Simulation summary

Task: estimate the DD-PBE0 result for a single H₂O (molecular or dissociated into 2 OH) in a-InGaO (In:Ga = 1:5) (at a site beside a void where it rests at charge 0 as two hydroxyls, with O bonded to Ga at 1.94 Å, In at 2.18 Å, In at 2.62 Å, and O bonded to Ga at 2.06 Å, In at 2.15 Å) (remark: a learned potential made the glass; not checked against measurements, and a related check on crystals missed; one site in one model; includes a lasting rearrangement of the glass).
Answer: energy of the hydroxyl pair with respect to the undissociated molecule -0.33 eV